Computed values

Pnma LaLuO3(001) on Pm-3m RuAl(110) by r²SCAN+rVV10 (remark: this method missed its lab check) => ion-clamped dielectric constant of the film perpendicular to its plane 4.51
Fd-3m MgAl2O4(100) on P-6m2 WC(10-10) by r²SCAN+rVV10 (remark: this method missed its lab check) => ion-clamped dielectric constant of the film perpendicular to its plane 2.94
Pbam PbZrO3(001), distorted by relaxation, on Pm-3m FeCo(110) by r²SCAN+rVV10 (remark: this method missed its lab check) => ion-clamped dielectric constant of the film perpendicular to its plane 5.73
ferroelectric orthorhombic hafnium oxide (100) on a tetragonal molybdenum dioxide (001) substrate by r²SCAN+rVV10 (remark: this method missed its lab check) => ion-clamped dielectric constant of the film perpendicular to its plane 4.63